{"compound": "Ti3SeO5", "space_group": "P31m", "method": "SevenNet-0+D3(BJ) (machine-learned potential)", "remark": "doubtful: the cell is unstable against strain in DFT", "shear modulus (Hill average) [GPa]": 17.27, "Young's modulus (Hill average) [GPa]": 44.40, "elastic constant C11 [GPa]": 179.6, "elastic constant C12 [GPa]": 61.14, "elastic constant C13 [GPa]": 8.16, "elastic constant C33 [GPa]": 10.66}
{"compound": "Ti3Zn2Al", "space_group": "P4/mmm", "method": "AM05", "calculated band gap [eV]": 0.0}
{"compound": "cubic MgZrCuAg", "space_group": "F-43m, cubic", "method": "SevenNet-0 (machine-learned potential)", "lowest optical phonon at the zone centre (negative if imaginary) [cm⁻¹]": 94.91}
{"compound": "orthorhombic Sr4Au4As3P", "space_group": "Imm2, orthorhombic", "system": "(001) biaxial strain, ε_∥ = -1.5%, ε_⊥ = 0", "method": "PBE0", "calculated band gap [eV]": 1.3}
{"compound": "cubic Ca3GaO", "space_group": "Pm-3m, cubic", "system": "(001) biaxial strain, ε_∥ = +1.6%, ε_⊥ = 0", "method": "GGA-PBEsol", "remark": "without LO-TO splitting", "highest zone-center phonon frequency [cm-1]": 297}
{"compound": "tetragonal Ir5Cd", "space_group": "P4/mmm, tetragonal", "system": "fixed Pt5Cd cell", "method": "r2SCAN meta-GGA", "mean distance to the nearest neighbour [Å]": 2.723, "mean distance from the Ir site to its 12 nearest neighbours [Å]": 2.795}
{"compound": "Rb2PtH4", "space_group": "I4/mmm", "method": "HSE06 hybrid DFT", "formation energy [eV/atom]": -0.5}
{"compound": "cubic LaYGaIn", "space_group": "F-43m, cubic", "method": "PET-OMAD-S (machine-learned potential)", "bulk modulus [GPa]": 59}